Calculated properties

crystal & space group & system & functional & a [Å] & c [Å] & crystallographic density Dx [g cm⁻³] & ⟨dNN⟩ [Å] & minimum first-shell distance around Bi [Å] & longest Bi bond length in the first coordination shell [Å] \\
\hline
Mn2BiCl & P3m1 & at 1.5 GPa & PBE & 4.057 & 6.395 & 6.455 & 2.815 & 2.793 & 2.794 \\